First-principles data

hybrid DFT (HSE06) gives the gallium-gallium pair (Ga(As)–Ga(As)) in GaAs (charge +1, spin 1/2, about Cs symmetry, nucleus: Ga with 4 As at 2.44 to 2.45 Å, 5.72 Å from the atom with the most spin, mean of 2 alike) (remark: the ground state is unsure) a net unpaired spin inside the atomic Voronoi polyhedron of 0.021 electrons, a site-projected net spin of s character (PAW sphere) of 0.002 electrons, a PAW-sphere p spin population of the atom of 0.016 electrons and an integrated d spin density inside the atomic PAW sphere of 0.003 electrons.

r2SCAN ΔSCF gives an In atom (neighbours O at 2.11, 2.14, 2.18, 2.18, 2.43 and 2.58 Å; nearest metal Zn at 3.20 Å; 2.19 Å from the defect) at an O vacancy (charge +2; the missing O was bonded to 3 In and 1 Zn; nearest metals In at 2.2 Å, Zn at 2.4 Å, In at 2.4 Å, In at 2.5 Å and Zn at 2.8 Å) in amorphous InGaZnO_x (In/Ga/Zn molar ratio 2/1/3) (remark: not checked against measurements; a learned potential made the glass; without the cell's charged background, about 0.2 eV higher per unit of positive charge) an In 3d core-level shift (CLS) from the mean In binding energy in the pristine film of 0.61 eV.

r2SCAN+rVV10 predicts that the antipolar Pbca phase of ZrO₂ with Sc and Mo substituted on 6.25% and 3.12% of the cation sites, respectively (stress-free, one quasi-random Zr29Sc2MoO64 cell) has an average Bader charge per Sc atom of 2.14 e, an average Bader charge per Zr atom of 2.69 e, an average Bader charge per Mo atom of 2.85 e and an average Bader charge per O atom of -1.33 e.

HISS gives a lead atom occupying a zirconium lattice site (Pb(Zr)) in monoclinic ZrO₂ (net spin 1 μB at charge +1 and 0 μB at charge 0) (remark: the host itself traps this carrier about as well; this method missed its lab check) a transition level ε(1+/0) measured from the VBM of 0.79 eV and a transition level ε(1+/0) measured down from the CBM of 5.34 eV.

PBEsol ΔSCF on HSE06 geometries gives an N atom (bonded to 4 Ga at 1.86 to 1.99 Å; 3.1 Å from the defect's centre; 1.4 Å into the GaN from the interface at the Ga face (0001) of GaN) at an N vacancy (charge +3; 3.9 Å into the GaN from the interface at the Ga face (0001) of GaN) in a stack of SiO2 on the polar faces of GaN (remark: atoms' shifts narrowly missed their lab check; one small model of the interface; an unsure alignment) a N 1s CLS vs. the same atom with the defect absent of 1.32 eV, a N 1s core-level shift in the initial-state approximation, with respect to the same atom in the absence of the defect of 1.54 eV and a final-state contribution to the N 1s core-level shift relative to the same atom without the defect of -0.22 eV.

harmonic transition-state theory on RPBE//rev-vdW-DF2 gives SiH₃CH₃* dissociation into SiH₂CH₃* and H* on the Si-terminated (112) surface of tetragonal WSi₂ with 18.5 preadsorbed W atoms per nm² (1.24 nm² cell) (remark: an adsorbed state may be short-lived; the barrier may be far too high, as the path may not begin at the reactant's lowest pose; the layer is metastable; the barrier may be far too high, as the top wasn't joined to the reactant; no saddle, as the path falls straight to the products) a log10 of the backward rate constant in site⁻¹ s⁻¹ at 300 °C and unit coverages of -1.8.

r2SCAN+rVV10 gives C54-TiSi₂(001), restructured from the clean surface, after adsorbing 0.6 F per nm² (1.57 nm² cell) (remark: a rebuilt layer, which a real surface needn't reach) a mean Bader charge of added F bonded to 2 Ti of -0.78 e and a d_F-Ti (avg.), added F bound to 2 Ti of 2.007 Å.

PBEsol + Landauer transport predicts that Sc at the Σ3(111)[11̄0] symmetric tilt CTB of fcc Cu (substituting for Cu, 6.02 solute atoms per nm²) (remark: the same calculation in r2SCAN missed its lab check on pure metals' clean boundaries; the solute hardly binds there; the solute's site lies off the boundary plane; may not be converged) has a Δγ_GB (specific resistance change from the clean GB) of 0.397 fΩ m², a RA product of 0.423 fΩ m², an average reflection probability R of 32.0 % and an areal Landauer conductance of 0.7567 ×10¹⁵ S/m².

HSE06+D3(BJ) predicts that the O interstitial near the amorphous HfO₂/monolayer MoS₂ interface (0.1 Å into the monolayer MoS2 from interface 1, bonded to 1 S at charge 0, bonded to 1 H + 1 Hf at charge -2) (remark: one site in one model; a metastable level; the defect moves or rebonds away from this site; this method missed its lab check) has an ε(-1/-2) − E_VBM (monolayer MoS₂) of 1.09 eV, a (-1/-2) defect level below E_C of 1L MoS₂ of 1.03 eV, a (-1/-2) charge transition level above the VBM of amorphous HfO₂ of 1.91 eV and a trap depth below the conduction band of amorphous HfO₂, -1/-2 transition of 3.64 eV.

PBEsol on HSE06 geometries gives the bismuth-gold pair (Bi(Si)–Au(Si)) in Si (charge +1, spin 3/2, about C3v symmetry, nucleus: Au with 3 Si at 2.41 Å and 1 Bi at 2.75 Å, part of the defect and with the most spin) (remark: transition-metal guests' couplings missed their lab check; the ground state is unsure; not a gapped ground state in this method; the orbital term is left out, and may be large) a ¹⁹⁷Au isotropic hyperfine coupling constant of 19.7 MHz and a ¹⁹⁷Au anisotropic hyperfine coupling b (A_∥ = a + 2b) of -3.82 MHz.

r2SCAN+rVV10 predicts that polar o-HfO₂ with 6.25% of the cations replaced by Sr and 3.12% of the O sites left vacant as compensation ((001) film at +2% biaxial strain, one quasi-random Hf30Sr2O62 cell, uniform polarization reversal with oxygen crossing the cation planes, through Pbcm) has a volume per cation site (TS) of 33.72 Å^3 and a computed electronic band gap (at the transition state) of 3.83 eV.

LAK on r2SCAN geometries gives an O atom (bonded to 2 In and 2 Zn; 2.98 Å from the defect) at an O vacancy with one H 3.6 Å away (charge -1; as H on metal; the missing O was bonded to 2 In and 2 Zn; the metals nearest to the vacant site are In at 1.8 Å, In at 2.1 Å, Zn at 2.3 Å, Zn at 2.4 Å and In at 3.5 Å) in amorphous InGaZnO_x (In/Ga/Zn molar ratio 1/1/4) (remark: such values missed their lab check; a learned potential made the glass; it may ionize in a larger cell; metals trap two of the electrons, and in HSE06 such forms are almost never as stable as charge +1) a ¹⁷O quadrupolar coupling constant C_Q of -1.56 MHz.

rev-vdW-DF2//r2SCAN+rVV10 predicts that the ligand transfer F* + Hhfac → hfac* + HF, which hands hfac to the added Ga atom (originally bonded to 6 F) on GaF3(01-12) with one added GaF3 unit (2.01 nm² cell) (remark: not checked against measurements; a surface atom is also pulled from its site) has an energy of the separated products relative to the most strongly bound state found of 1.23 eV.

DFT (PBEsol) gives a perovskite cell of 8 SrZrO₃ units with 1 of its zirconium atoms replaced by carbon (stress-free, space group P1, pseudocubic axes a ≤ b ≤ c, single domain at 0 K and fixed strain) (remark: the same calculation in r2SCAN+rVV10 missed its lab check) a lowest principal static k-value of 26.9, a middle eigenvalue of the static dielectric tensor of 27.5 and a largest eigenvalue of the static dielectric tensor of 32.9.

DFT (r2SCAN) predicts that AlCo in Pm3̄m (in compression along [111], other stresses relaxed) (remark: past the first instability in r2SCAN) has a length of the most stretched Co–Al bond at 30% compressive strain of 2.534 Å.

DFT (r2SCAN) gives an O atom (bonded to 4 In; to 3 In without the defect; 2.50 Å from the defect) at an O vacancy holding one H (charge -1; as H on metal; the missing O was bonded to 4 In; nearest metals In at 2.0 Å, In at 2.3 Å, In at 2.3 Å, In at 2.3 Å and In at 3.6 Å) in amorphous In-Ga-O with In:Ga = 3:1 (remark: not checked against measurements; a learned potential made the glass; it may ionize in a larger cell; metals trap two of the electrons, and in HSE06 such forms are almost never as stable as charge +1; without the cell's charged background, about 0.2 eV higher per unit of positive charge; with the core hole its sign may differ) an O 1s binding energy shift without final-state effects, relative to the O average in the defect-free film of -0.20 eV and an initial-state O 1s core-level binding energy shift relative to the same atom in the defect-free structure of 0.21 eV.

r2SCAN on HSE06 geometries gives As on N's site next to Mn on Ga's site in wurtzite GaN in P63mc (charge +2, spin 1, about C3v symmetry, nucleus: Ga with 4 N at 1.91 to 2.01 Å, 2.91 Å from the atom with the most spin, mean of 3 alike) a ⁶⁹Ga quadrupolar coupling constant C_Q of 26.5 MHz and a net unpaired spin inside the atomic Voronoi polyhedron of 0.009 electrons.

HSE06-D3(BJ)//r2SCAN+rVV10 gives a neutral Be atom on Ga's site in (2×2) reconstruction of clean GaAs(111)A (1.66 nm² cell) (remark: r2SCAN+rVV10 missed its lab check; a carrier lies partly on the slab's underside; its electronic state is in doubt) a segregation energy from the fifth atomic layer to the top atomic layer (negative if favourable) of 0.10 eV and an E_seg (atomic layer 5 → 3, negative if favorable) of -0.04 eV.

DFT (r2SCAN) gives an O atom (bonded to 3 In and 1 Ga; 2.61 Å from the defect) at interstitial H (charge +1; as a hydroxyl; nearest metals In at 2.5 Å, In at 2.6 Å, In at 2.7 Å, In at 2.7 Å and Ga at 3.2 Å) in amorphous In-Ga oxide (In:Ga = 2:1) (remark: such values missed their lab check; a learned potential made the glass; the sign means little, as η is near 1) a ¹⁷O quadrupolar coupling constant C_Q of -1.67 MHz and a η_Q of 0.93.

CCSD(T) with measured sublimation enthalpies predicts that the reaction Ir(CH2CHCH2)(CO)3(g) + 3/4 N2H4(g) → Ir(s) + 3/2 C2H4(g) + 3 CO(g) + H2(g) + 3/4 N2(g) has an enthalpy of reaction at 298 K of 0.62 eV.

RPBE predicts that a lone Zn adatom at a square-microfaceted A step on Rh(111) has an E(step foot) − E(terrace) of -0.718 eV.

rev-vdW-DF2 predicts that the reaction HCOOH* → HCOO* + H* on Mo(110) precovered with 4.5 N(CH3)2 per nm² (1.12 nm² cell) (remark: this method missed its lab check on clean surfaces' barriers; the layer rearranges into a higher form than its reference, and a lower one may exist; an adsorbed state may be short-lived; the barrier may be too high, as the path starts above the reactants' lowest state) has a reverse barrier referenced to the products adsorbed separately of 1.60 eV.

DFT (r2SCAN) predicts that Al on Y's site next to Si on Y's site in cubic Y2O3 in Ia-3 (charge -1, on the Y site with 6 O at 2.28 Å and the Y site with 6 O at 2.25 to 2.33 Å) (remark: such values missed their lab check, which had only other elements) has an Y 3d E_B(defective) − E_B(pristine) in the initial-state picture for an atom 2.7 Å from the defect centre of -0.01 eV, an Y 3d E_B(defective) − E_B(pristine) in the initial-state picture for an atom 3.2 Å from the defect centre of -0.49 eV, an Y 3d E_B(defective) − E_B(pristine) in the initial-state picture for an atom 4.6 Å from the defect centre of -0.14 eV, an Y 3d E_B(defective) − E_B(pristine) in the initial-state picture for an atom 4.7 Å from the defect centre of -0.47 eV, an initial-state Y 3d core-level binding-energy shift relative to the perfect crystal (single atom 4.9 Å from the defect center, lower value of the 2 inequivalent sites at that distance) of -0.66 eV and an initial-state chemical shift of the yttrium 3d binding energy, referenced to the perfect lattice, for the atom with the higher value of 2 distinct kinds lying 4.9 Å from the centre of the defect of -0.35 eV.

DFT (r2SCAN) gives tungsten at an interstitial site (Wᵢ) in ordered Sc₀.₁₂₅Al₀.₈₇₅N in Cm (an ordered alloy) (remark: the spin is unsure; a lower state may be missing) a local magnetic moment on the W atom in charge state -1, within its PAW sphere of 0.01 μB and a local magnetic moment on the W atom in charge state -2, within its PAW sphere of 0.48 μB.